DFT results

Formula & Space group & System & Theory & Result & experiment \\
\hline
ZrGeO4 & Cmmm & +3% uniaxial strain along [100] & DFT (PBEsol) & min. optical phonon freq. at Γ (imag. as negative) 142.8 cm⁻¹ & - \\
BiClTe & P6$_3$mc, no. 186 & - & PBE+D3(BJ) & min. optical phonon freq. at Γ (imag. as negative) 21.38 cm⁻¹ & - \\
ordered Sc$_{0.5}$Ga$_{0.5}$N & P3m1, no. 156 & in the unit cell of InGaN$_2$ & DFT (PBE) & min. optical phonon freq. at Γ (imag. as negative) 138.3 cm⁻¹ & - \\
LaScN2 & P4/mmm & - & MACE-MPA-0 (machine-learned potential) & min. optical phonon freq. at Γ (imag. as negative) -339.2 cm⁻¹ & - \\
Lu$_2$ScZn$_9$ & P$\bar{3}$m1, no. 164 & - & PET-OMAD-S (machine-learned potential) & min. optical phonon freq. at Γ (imag. as negative) 42.76 cm⁻¹ & - \\
ordered W$_{0.5}$Mo$_{0.5}$S$_2$ & Pm, no. 6 & +0.75% isotropic strain within the (001) plane & PBE+D3(BJ) & min. optical phonon freq. at Γ (imag. as negative) 146.4 cm⁻¹; average electronic part of the relative permittivity 12.53; direction-averaged n(0) 3.540 & - \\
B3 AlP & - & +2.25% isotropic strain within the (001) plane & RPBE & min. optical phonon freq. at Γ (imag. as negative) 405.5 cm⁻¹; average electronic part of the relative permittivity 8.088; direction-averaged n(0) 2.844; extraordinary minus ordinary refractive index -0.042 & unstrained AlP (cubic, F-43m): electronic permittivity 7.4; unstrained AlP (zincblende, F-43m): refractive index 3 (298 K) \\
O$_3$SiZn & Pnma, no. 62 & - & rigid-ion Morse (force field) & min. optical phonon freq. at Γ (imag. as negative) 105.6 cm⁻¹ & - \\